Q: What does r2SCAN give for Hf2V3Co (R-3m) (+2% uniaxial strain along [11-20], other dimensions held)?
A: The mean distance to the nearest neighbour is 2.676 Å, the shortest distance from V to its first shell of neighbours is 2.530 Å and the longest distance from V to its first shell of neighbours is 2.599 Å.

Q: What does r2SCAN give for Al2O3 (alumina) (R3m, no. 160) (keeping the Ga2O3 lattice)?
A: The mean distance to the nearest neighbour is 1.937 Å and the mean distance from the Al site to its first shell of neighbours is 1.982 Å.

Task: estimate the r2SCAN result for Sc2AlHg (Fm-3m, no. 225) (keeping the Sc2AlIn lattice).
Answer: mean distance to the nearest neighbour 3.002 Å and mean distance from the Hg site to its 8 nearest neighbours 3.002 Å

Task: estimate the r2SCAN result for KNa2POS3 (Cm, no. 8) ((001) plane strained biaxially by +4.5%, remaining dimensions unchanged).
Answer: mean distance to the nearest neighbour 2.136 Å, shortest distance from O to its first shell of neighbours 1.533 Å and longest distance from O to its first shell of neighbours 1.533 Å

Task: estimate the r2SCAN+rVV10 result for SnSe2 (tin diselenide) (R-3m, no. 166) (keeping the ZrSe2 lattice).
Answer: mean distance to the nearest neighbour 2.702 Å and mean distance from the Sn site to its 6 nearest neighbours 2.702 Å

Q: What does HSE06 give for ilmenite-type MnNiO3 (R-3) (-3% biaxial strain in the (0001) plane, other dimensions held)?
A: The mean distance to the nearest neighbour is 1.855 Å, the shortest distance from Mn to its first shell of neighbours is 1.831 Å and the longest distance from Mn to its first shell of neighbours is 1.884 Å.

Task: estimate the r2SCAN result for Cr3N2 (R-3m, no. 166) (uniaxial [1-100] strain of -2.4%, laterally clamped).
Answer: mean distance to the nearest neighbour 1.951 Å, shortest distance from N to its first shell of neighbours 1.939 Å and longest distance from N to its first shell of neighbours 2.014 Å

Task: estimate the r2SCAN result for ordered Cd0.25Hg0.75Te (P-4m2, no. 115) (keeping the MgHg3Te4 lattice).
Answer: mean distance to the nearest neighbour 2.832 Å and mean distance from the Cd site to its 4 nearest neighbours 2.829 Å

Task: estimate the r2SCAN+D3(BJ) result for SnPtS3Se (Cm, no. 8) (uniaxial [001] strain of +3%, laterally clamped).
Answer: mean distance to the nearest neighbour 2.459 Å, shortest distance from Sn to its first shell of neighbours 2.568 Å and longest distance from Sn to its first shell of neighbours 2.676 Å

Q: What does r2SCAN give for CaAl2Te4 (I422, no. 97) (keeping the SrAl2Te4 lattice)?
A: The mean distance to the nearest neighbour is 2.769 Å and the mean distance from the Ca site to its 8 nearest neighbours is 3.539 Å.

Q: What does PBEsol give for Zr3Cd3Cu2 (P-62m, no. 189) (keeping the Zr3Au3Cu2 lattice)?
A: The mean distance to the nearest neighbour is 2.684 Å and the mean distance from the Cd site to its 10 nearest neighbours is 2.891 Å.

Q: What does HSE06 give for ordered Ge0.3Si0.7 (R3m, no. 160) ((0001) plane strained biaxially by +1.5%, remaining dimensions unchanged)?
A: The mean distance to the nearest neighbour is 2.384 Å, the shortest distance from Si to its first shell of neighbours is 2.357 Å and the longest distance from Si to its first shell of neighbours is 2.419 Å.

Task: estimate the r2SCAN result for Ti2CS (R3m) (on the lattice of Hf2CS).
Answer: mean distance to the nearest neighbour 2.353 Å and mean distance from the Ti site to its 3 nearest neighbours 2.259 Å

Q: What does r2SCAN+D3(BJ) give for beta-vanadium pentoxide (P2_1/m, no. 11) ((001) plane strained biaxially by +2.4%, remaining dimensions unchanged)?
A: The mean distance to the nearest neighbour is 1.700 Å, the shortest distance from O to its first shell of neighbours is 1.561 Å and the longest distance from O to its first shell of neighbours is 1.903 Å.

Task: estimate the r2SCAN result for ordered GaP0.25Sb0.75 (Cm, no. 8) ((001) plane strained biaxially by -2.4%, remaining dimensions unchanged).
Answer: mean distance to the nearest neighbour 2.478 Å, shortest distance from Ga to its first shell of neighbours 2.385 Å and longest distance from Ga to its first shell of neighbours 2.644 Å

Q: What does r2SCAN give for HfAlSe (P4/nmm, no. 129) (keeping the HfGaSe lattice)?
A: The mean distance to the nearest neighbour is 2.689 Å and the mean distance from the Al site to its 4 nearest neighbours is 2.585 Å.